DFT results

Calculations on a surface Co atom (bonded to H and 9 Co, and to Al of the adsorbate; level with the adsorbate-free surface's top heavy atom) beside the adsorbed product of the step AlHMe2 → AlMe2* + H* on adsorbate-free Co(0001) (adsorption density 1.19 nm⁻²) with r2SCAN+rVV10 (remark: the product may have lower forms) yield a bond distance R(Co–H) of 1.71 Å, a shortest Co–Co bond length of 2.41 Å, a d_max(Co–Co) of 2.51 Å and a length of the Co-Al bond to the adsorbed species of 2.50 Å.